First-principles data

According to r2SCAN+rVV10, Ca3PtSb2 (Pnma) has a V/N of 27.3 Å3/atom.
According to DFT-r2SCAN, Mo4N3 (C2/m) has a V/N of 10.8 Å3/atom.